First-principles data

an extra Rh atom in organosilicate glass (SiCOH) with one methyl group to each Si, charge -1, Fermi level at mid-gap, mean over cells' lowest sites / HSE06 on r2SCAN geometries (remark: not checked against measurements; the glass is a bond-switching model) / solution energy relative to a free rhodium atom: 0.08 eV
formation of [TaBr(OH)4(H2O)] and H2O from [TaO(OH)3(H2O)2], Br⁻ and H⁺ in aqueous solution / ωB97M-V/C-PCM//B3LYP-D4 with no outer waters and a literature proton hydration energy (remark: not checked against measurements, and ωB97M-V/SMD's mean absolute error on binding constants is 8.1 log units) / log_10 K (25 °C): 2.8
amorphous InGaZnO_x (In/Ga/Zn molar ratio 1/3/6), metal atom (of those within 4 Å) whose 1s level changes most at an O vacancy (charge +2) / HSE06 on r2SCAN geometries (remark: such values missed their lab check; a learned potential made the glass; some sites aren't minima in HSE06; some sites include a lasting rearrangement of the glass) / zinc-67 quadrupolar coupling magnitude C_Q averaged across 12 sites where the atom is zinc: 46.6 MHz / smallest absolute ⁶⁷Zn NQCC (C_Q) of 12 sites with Zn in that position: 13.1 MHz / max abs(C_Q) of ⁶⁷Zn over 12 sites where the atom is Zn: 59.2 MHz / SD (1σ) of abs(C_Q) for ⁶⁷Zn over 12 Zn sites: 14.8 MHz / size of the quadrupole coupling C_Q of ⁶⁷Zn (mean over the 9 sites where it's bonded to 3 O): 54.1 MHz / size of the quadrupole coupling C_Q of ⁶⁷Zn (mean over the 3 sites where it's bonded to 4 O): 24.0 MHz
free-standing wurtzite (P6_3mc) GaN(11-20) slab with 10 cation layers, double-sided HF adsorption, 3 per side per 29 Å² cell / PBEsol on r2SCAN+rVV10 geometries (remark: not checked against measurements; some molecules are loosely bound and turn easily; sensitive to the arrangement of H) / absolute vacuum-level difference between the two surfaces: 1.27 eV
amorphous InGaZnO_x (In/Ga/Zn molar ratio 1/1/4), O atom (bonded to 3 In and 1 Ga; 3.16 Å from the defect) at interstitial H (charge -1; as H on metal; nearest metals Ga at 1.6 Å, In at 2.2 Å, Zn at 2.5 Å, In at 3.4 Å and Ga at 3.5 Å) / r²SCAN (remark: such values missed their lab check; a learned potential made the glass; usually not the lowest form at this charge; includes a lasting rearrangement of the glass) / ¹⁷O NMR quadrupolar coupling parameter C_Q: 2.07 MHz / EFG asymmetry parameter η: 0.82
gas-phase reaction BH2(tBu) → BH3 + Me2C=CH2 / transition-state theory on r2SCAN-D4//PBE0-D3(BJ) (remark: not checked against measurements; the saddle lies below the separated products) / lg(k∞/s⁻¹) at T = 200 °C: 4.6 / lg(k∞/s⁻¹) at T = 300 °C: 6.8 / lg(k∞/s⁻¹) at T = 400 °C: 8.0
a-HfO2 slab with 6.7 surface OH per nm², reaction HfCl4 → HfCl3* + Cl* at a full inhibitor layer of 2,2,6,6-tetramethyl-3,5-heptanedione (enol) (bound by Hthd + OH* → C11H19O2* + H2O; 1.7 per nm²), less one molecule per cell,, 1.19 nm² surface unit cell / rev-vdW-DF2//r2SCAN+rVV10 (remark: not checked against measurements; one patch of a glass that a learned potential made) / transition-state level, with the zero of energy at the separated reactants: -1.88 eV / activation barrier relative to the adsorbed state: 0.29 eV / shift of the transition-state energy by the inhibitor, inhibited less uninhibited surface, each at its best site: -0.12 eV / reaction energy from the separated reactants to the adsorbed products: -2.41 eV
the reaction CH3C(O)NCH* + O* → CH3C(O)NC* + OH* on Ir(111) / harmonic transition-state theory on RPBE//rev-vdW-DF2 / log10(k_f/s⁻¹) at 200 °C, per site at unit coverages: 2.8 / log10(k_f/s⁻¹) at 300 °C, per site at unit coverages: 4.8 / log10(k_f/s⁻¹) at 400 °C, per site at unit coverages: 6.2 / log10 of the reverse rate constant in s⁻¹ at 300 °C, per site at unit coverages: 1.8
tetragonal IrSrGe3 in I4mm, DFT-r2SCAN optimised crystal structure / r2SCAN + SOC / product of bulk resistivity and electron mean free path for current along a, with constant mean free path: 24.9 ×10⁻¹⁶ Ω m² / c-axis ρ₀λ figure of merit in the constant-mean-free-path approximation: 14.4 ×10⁻¹⁶ Ω m² / resistivity scaling figure of merit ρλ (constant-λ approximation, from orientation-averaged σ): 20.0 ×10⁻¹⁶ Ω m²
amorphous Si40C44H60 (SiC:H, [H] = 42 at.%), reaction Si-Si + HF → Si-F + H-Si of one molecule with one Si-Si bond, single reaction site chosen for low E_TS, 2.47 Å bond, first shell of attacked Si: 3 C and 1 Si, of leaving Si: 3 C and 1 Si, θ at the leaving atom = 101°, 110° and 119° relative to the bond / r2SCAN+rVV10 (remark: the glass is a bond-switching model) / zero-point energy correction to the pre-reaction complex energy (relative to the free gas and the empty glass): 0.05 eV / change in zero-point energy on reaction (from the free molecule and the empty glass): 0.06 eV
dissociative electron ionisation of an isolated ReO2Cl3 molecule giving neutral ReO2Cl2, Cl⁺ and 2 outgoing electrons / r2SCAN-D4//ωB97X-D3(BJ) (remark: not checked against measurements) / reaction threshold energy from thermochemistry at 0 K: 15.23 eV
amorphous indium gallium oxide with an atomic In:Ga ratio of 1:5, O atom (bonded to 3 Ga; 2.76 Å from the defect) at interstitial H (charge -1; as a hydroxyl; nearest metals Ga at 2.5 Å, In at 2.5 Å, Ga at 2.5 Å, Ga at 2.8 Å and In at 2.9 Å) / r²SCAN (remark: such values missed their lab check; a learned potential made the glass; metals trap two of the electrons, and in HSE06 such forms are almost never as stable as charge +1) / ¹⁷O NMR quadrupolar coupling parameter C_Q: 5.60 MHz / EFG asymmetry parameter η: 0.61
cubic Mo in Im-3m, Mo-site Mn at the energy barrier top for 1/2[1-11] shear on (110) / RPBE on r2SCAN geometries (remark: not checked against measurements) / segregation energy at the site closest to the fault plane (negative = bound): -0.334 eV
hydroxylated bixbyite Y2O3(111), with 3.1 bridging OH per nm², after adsorbing 3.1 HF per nm², 1.94 nm² cell / rev-vdW-DF2//r2SCAN+rVV10 (remark: a rebuilt layer, which a real surface needn't reach) / modification-induced vacuum level shift, measured against the potential deep inside the slab: -0.40 eV
reaction Pt(C2H4)(CO)2(g) + e⁻ → Pt(C2H4)(CO)⁻(g) + CO(g) / r2SCAN-D4//ωB97X-D3(BJ) (remark: not checked against measurements) / reaction threshold energy from thermochemistry at 0 K: 0.72 eV
cubic NbC in Fm-3m, cobalt diffusion by exchange with a vacancy, on the C sublattice, in a pair with one C vacancy / r²SCAN (remark: not checked against measurements; activation energies built on it missed their lab check) / activation energy for migration in three dimensions: 2.34 eV / E_saddle,max (solute hops) − E_min (solute–vacancy pair): 1.25 eV
rock-salt MgO, fluorine-fluorine pair (F_O–F_O), lowest-energy configuration for each charge state / HSE06 (remark: not checked against measurements) / relaxation volume ΔV_rel of the 0 charge state: 16.1 Å³ / min. slope of formation energy vs. (001) biaxial tensile strain across orientational variants of the defect, charge 0: -271 meV/% / (dE_f/dε_∥)_max over orientations, (001) biaxial strain, tension positive, q = 0: -207 meV/% / minimum ∂E_form/∂ε over orientations, uniaxial tension along [110] with lateral relaxation, charge state 0: -165 meV/% / strain derivative of the defect formation energy for uniaxial stress along [110] (tensile strain positive), charge state 0, maximum over defect orientations: -93 meV/%
gas-phase reaction MoBr4 → MoBr3 + Br / CCSD(T)//PBE0-D3(BJ) (remark: not checked against measurements) / Δ_rH(298 K): 270.9 kJ mol⁻¹
gas-phase reaction HF + SiH(OSiH3)3 → H2 + SiF(OSiH3)3, second reactant: a molecular model of a hydride; surface modeled: silica / ωB97M-V//ωB97X-D3(BJ) (remark: not checked against measurements) / activation enthalpy at 298 K relative to the separated reactants on the singlet surface: 108.9 kJ mol⁻¹
elementary step SiCl2CH3* + * → SiClCH3* + Cl* on Ni(111) / RPBE//rev-vdW-DF2 (remark: not checked against measurements) / reaction energy relative to isolated adsorbed species, without coadsorbate interactions: -0.45 eV
alpha-quartz SiO2, boron-vacancy pair (B_Si–v_O), total spin moment of 0 μB in the +1 charge state and 1 μB in the 0 charge state, with a metastable structure in the +1 charge state / HSE06 + one-dimensional multiphonon theory (remark: the carrier changes its orbital on the way; such values missed their lab check badly, and real capture can be far faster) / direct nonradiative multiphonon hole capture cross section at room temperature, initial charge state 0: 4.9e-20 cm² / direct nonradiative multiphonon hole capture cross section at T = 150 K, initial charge state 0: 3e-20 cm² / direct nonradiative multiphonon hole capture cross section at T = 450 K, initial charge state 0: 1.1e-19 cm² / direct multiphonon rate coefficient for hole capture at room temperature into the defect with initial charge q = 0: 2.8e-13 cm³/s / activation energy of the hole capture cross section near 300 K for charge state 0: 0.04 eV
the reaction Ru(C6H6)(tmm)(g) + 11/2 O2(g) → Ru(s) + C6H6(g) + 4 CO2(g) + 3 H2O(g), tmm: trimethylenemethane / CCSD(T) with measured sublimation enthalpies / reaction enthalpy at 298 K: -26.07 eV
amorphous indium zinc oxide with an atomic In:Zn ratio of 1:1, O atom (bonded to 4 In at 2.14 to 2.60 Å), sample 1, generated by quenching, no defect introduced / HSE06 on r2SCAN geometries (remark: such values missed their lab check; a learned potential made the glass) / ¹⁷O NMR quadrupolar coupling parameter C_Q: -2.82 MHz
Pd2 cluster adsorbed on the bare theta-TaN(0001) surface with Ta termination, most stable flat-lying geometry / GGA-PBEsol / shortest Pd-Pd distance in the cluster: 2.95 Å / shortest distance to a surface Ta atom: 2.58 Å / net atomic charge summed over the cluster, Bader method: -1.34 e / net Hirshfeld spin moment of the cluster: 0.0 Bohr magnetons / energy to detach the cluster from the support with its shape held frozen (positive if bound): 9.86 eV